Calculated properties

Compound, Symmetry, Case, Functional, Remark, Br Bader charge [e], Br Bader volume [Å³]
trimolybdenum silicide (Mo3Si), Pm-3n, "Br at a vacancy trap on the Mo sublattice, Br next to 6 Mo and 3 Si", r²SCAN, -, -0.68, 16.5
OsAl, Pm-3m, "Br trapped at a vacancy of Al, Br next to 8 Os and 6 Al", r²SCAN, -, -0.16, 13.7
Pd, Fm-3m, "Br trapped at a vacancy, Br next to 12 Pd", r²SCAN, "run without spin, though r2SCAN would give the crystal moments", -0.16, 17.0